When the Si(Hf)-N(O) associate in monoclinic ordered Hf₀.₅Zr₀.₅O₂ [Pc] (polar o-phase, (001) planes stacked Hf/Zr/Hf/Zr, q = -1, O site with 2 × d(Hf–O) of 2.12–2.24 Å and 2 × d(Zr–O) of 2.15–2.26 Å) is calculated with DFT-r2SCAN (remark: such values missed their lab check), the initial-state O 1s core-level binding-energy shift relative to the perfect crystal (single atom 2.0 Å from the defect center, lower value of the 2 inequivalent sites at that distance) is 0.44 eV, the initial-state O 1s core-level binding energy shift relative to the pristine crystal for an atom 2.0 Å from the defect center (higher value of 2 inequivalent site types at that distance) is 0.57 eV, the O 1s XPS binding energy shift from the pristine host (initial-state approximation, one atom 2.3 Å away from the defect center) is 0.82 eV, the O 1s XPS binding energy shift from the pristine host (initial-state approximation, one atom 2.5 Å away from the defect center) is -0.63 eV, the O 1s XPS binding energy shift from the pristine host (initial-state approximation, one atom 2.6 Å away from the defect center) is -0.65 eV and the initial-state O 1s core-level binding-energy shift relative to the perfect crystal (single atom 3.2 Å from the defect center, lower value of the 2 inequivalent sites at that distance) is -0.82 eV.
We ran DFT-r2SCAN on C on O's site next to Zr on Si's site in alpha-quartz SiO2 [P3221] (charge +2) (remark: such values missed their lab check) and found that its O 1s XPS binding energy shift from the pristine host (initial-state approximation, one atom 3.9 Å away from the defect center) is 1.59 eV, its Si 2p XPS binding energy shift from the pristine host (initial-state approximation, one atom 4.2 Å away from the defect center) is 2.30 eV and its Si 2p XPS binding energy shift from the pristine host (initial-state approximation, one atom 4.3 Å away from the defect center) is 2.02 eV.
When the V(O)-Ge(Al) associate in α-Al₂O₃ [R3̄c] (q = +1) is calculated with DFT-r2SCAN (remark: such values missed their lab check), the initial-state O 1s core-level binding energy shift relative to the pristine crystal for an atom 3.1 Å from the defect center (higher value of 2 inequivalent site types at that distance) is 0.82 eV, the O 1s XPS binding energy shift from the pristine host (initial-state approximation, one atom 3.2 Å away from the defect center) is 0.77 eV and the O 1s XPS binding energy shift from the pristine host (initial-state approximation, one atom 3.4 Å away from the defect center) is 0.49 eV.
We ran DFT-r2SCAN on the V(Zn)-Sn(In) associate in monoclinic Ga1 In1 O4 Zn1 [P2/m] (q = -1 defect on the In lattice site with d(In–O) = 2.17–2.23 Å (×6), Ga/Zn row-ordered model) (remark: such values missed their lab check) and found that its O 1s XPS binding energy shift from the pristine host (initial-state approximation, one atom 3.2 Å away from the defect center) is -1.18 eV, its O 1s XPS binding energy shift from the pristine host (initial-state approximation, one atom 3.3 Å away from the defect center) is -1.16 eV, its O 1s XPS binding energy shift from the pristine host (initial-state approximation, one atom 3.7 Å away from the defect center) is 0.16 eV and its O 1s XPS binding energy shift from the pristine host (initial-state approximation, one atom 4.1 Å away from the defect center) is -0.94 eV.
When the point defect V(O) in monoclinic ZrO₂ [P2₁/c] (defect charge 0, O site with CN = 4, host d(O–Zr) = 2.15–2.27 Å) is calculated with DFT-r2SCAN (remark: such values missed their lab check), the O 1s XPS binding energy shift from the pristine host (initial-state approximation, one atom 3.3 Å away from the defect center) is -0.01 eV, the O 1s XPS binding energy shift from the pristine host (initial-state approximation, one atom 3.6 Å away from the defect center) is -0.04 eV, the initial-state O 1s core-level binding-energy shift relative to the perfect crystal (single atom 3.7 Å from the defect center, lower value of the 2 inequivalent sites at that distance) is -0.03 eV and the initial-state O 1s core-level binding energy shift relative to the pristine crystal for an atom 3.7 Å from the defect center (higher value of 2 inequivalent site types at that distance) is 0.03 eV.
When the Fᵢ-Sn(Hf) associate in monoclinic HfO₂ (q = -3) is calculated with DFT-r2SCAN (remark: such values missed their lab check), the initial-state O 1s core-level binding-energy shift relative to the perfect crystal (single atom 3.3 Å from the defect center, lower value of the 2 inequivalent sites at that distance) is -0.99 eV, the initial-state O 1s core-level binding energy shift relative to the pristine crystal for an atom 3.3 Å from the defect center (higher value of 2 inequivalent site types at that distance) is -0.64 eV, the O 1s XPS binding energy shift from the pristine host (initial-state approximation, one atom 3.4 Å away from the defect center) is -0.81 eV, the O 1s XPS binding energy shift from the pristine host (initial-state approximation, one atom 3.6 Å away from the defect center) is -0.75 eV, the O 1s XPS binding energy shift from the pristine host (initial-state approximation, one atom 3.7 Å away from the defect center) is -0.89 eV and the O 1s XPS binding energy shift from the pristine host (initial-state approximation, one atom 3.9 Å away from the defect center) is -0.71 eV.
When the Hᵢ-Hᵢ associate in beta-Ga₂O₃ (q = 0) is calculated with DFT-r2SCAN (remark: such values missed their lab check), the O 1s XPS binding energy shift from the pristine host (initial-state approximation, one atom 2.0 Å away from the defect center) is -0.13 eV, the initial-state chemical shift of the O 1s binding energy with respect to the defect-free host, averaged over 2 atoms located 2.2 Å from the center of the defect is -0.10 eV, the initial-state chemical shift of the O 1s binding energy with respect to the defect-free host, averaged over 2 atoms located 2.3 Å from the center of the defect is -0.02 eV, the O 1s XPS binding energy shift from the pristine host (initial-state approximation, one atom 2.4 Å away from the defect center) is -0.10 eV, the O 1s XPS binding energy shift from the pristine host (initial-state approximation, one atom 3.2 Å away from the defect center) is 0.07 eV and the initial-state chemical shift of the O 1s binding energy with respect to the defect-free host, averaged over 2 atoms located 4.4 Å from the center of the defect is -0.10 eV.